We ran GGA-PBE on SrHCl in P4/nmm and found that its direction-averaged optical dielectric constant is 3.515, its long-wavelength index of refraction (isotropic average) is 1.875 and its birefringence n∥ − n⊥ relative to the optic axis is -0.005.
When chalcopyrite Ga2PAs in I-42d is calculated with GGA-PBEsol (remark: doubtful), the direction-averaged optical dielectric constant is 12.07 and the long-wavelength index of refraction (isotropic average) is 3.474.
When In₂Te₅ in I4/m, #87 is calculated with GGA-PBEsol (remark: doubtful), the direction-averaged optical dielectric constant is 16.15 and the long-wavelength index of refraction (isotropic average) is 4.018.
We ran GGA-PBEsol on Sn2GeSiO8 in Pm and found that its direction-averaged optical dielectric constant is 4.335 and its long-wavelength index of refraction (isotropic average) is 2.082.
When chalcopyrite MgSiAs₂ is calculated with GGA-PBEsol (remark: doubtful), the direction-averaged optical dielectric constant is 10.28 and the long-wavelength index of refraction (isotropic average) is 3.206.
We ran GGA-PBE on CuAu-ordered AlGaAs2 in P-4m2 (remark: doubtful) and found that its direction-averaged optical dielectric constant is 12.08 and its long-wavelength index of refraction (isotropic average) is 3.476.
We ran GGA-PBE on NbTaLiNaO₆ in R3, #146 and found that its direction-averaged optical dielectric constant is 5.109, its long-wavelength index of refraction (isotropic average) is 2.260 and its birefringence n∥ − n⊥ relative to the optic axis is -0.042.
We ran GGA-PBE on Sc3InGaN5 in Cm and found that its direction-averaged optical dielectric constant is 9.799.
We ran GGA-PBE on Ti₂ZrHfO₈ in I4̄, #82 and found that its direction-averaged optical dielectric constant is 5.891.
We ran GGA-PBEsol on tetragonal TiPbO₃ in P4mm, #99 and found that its direction-averaged optical dielectric constant is 7.193 and its long-wavelength index of refraction (isotropic average) is 2.682. In experiments on TiPbO3 (P4mm), the electronic permittivity is 7 (300 K) and the refractive index is 2.75 (tetragonal, at 589 nm).
We ran GGA-PBEsol on NaRbS₃ in Cmc2₁, #36 and found that its direction-averaged optical dielectric constant is 4.067 and its long-wavelength index of refraction (isotropic average) is 2.017.
When Al₃Ga₂ScN₆ in Cm, #8 is calculated with GGA-PBEsol, the direction-averaged optical dielectric constant is 5.556 and the long-wavelength index of refraction (isotropic average) is 2.357.